Simulation summary

## tetragonal Ti-Ir-Pt compound Ti3Ir2Pt (P4/mmm, no. 123), (001) biaxial strain, ε = +1.2%
r2SCAN results
out-of-plane strain normal to (001): -1.188 %

## tetragonal Mg-Zr-Zn compound MgZrZn (P4/nmm, no. 129), (001) biaxial strain, ε = +2.4%
r2SCAN results
out-of-plane strain normal to (001): -4.216 %

## tetragonal ordered AlP0.75As0.25 (P-4m2, no. 115), (001) biaxial strain, ε = +1%
r2SCAN results
out-of-plane strain normal to (001): -0.983 %

## tetragonal silver cadmium indium sulfide AgCd2InS4 (I-42m, no. 121), (001) biaxial strain, ε = -1.5%
r2SCAN results
out-of-plane strain normal to (001): 2.252 %

## tetragonal ordered Ge0.25Si0.75 (P-4m2, no. 115), (001) biaxial strain, ε = +0.75%
r2SCAN results
out-of-plane strain normal to (001): -0.537 %

## tetragonal Nb-Mo-Pd compound NbMoPd (P4/nmm, no. 129), (001) biaxial strain, ε = +1%
r2SCAN results
out-of-plane strain normal to (001): -1.007 %

## tetragonal Zn3SSe2 (I-4m2, no. 119), (001) biaxial strain, ε = +2.4%
r2SCAN results
out-of-plane strain normal to (001): -2.905 %

## tetragonal ordered BeS0.5Te0.5 (I-42d, no. 122), (001) biaxial strain, ε = +3.6%
r2SCAN results
out-of-plane strain normal to (001): -2.896 %

## tetragonal calcium cobalt silicide CaCo2Si2 (I4/mmm, no. 139), (001) biaxial strain, ε = -1.2%
r2SCAN results
out-of-plane strain normal to (001): 0.995 %

## trigonal HgZnSeTe (P3m1, no. 156), (001) biaxial strain, ε = -3%
r2SCAN results
out-of-plane strain normal to (001): 2.094 %

## chalcopyrite SnZnAs2, (001) biaxial strain, ε = +1%
HSE06 results
out-of-plane strain normal to (001): -0.934 %

## tetragonal Zr2N2O (I4/mmm, no. 139), (001) biaxial strain, ε = +1.6%
r2SCAN results
out-of-plane strain normal to (001): -1.496 %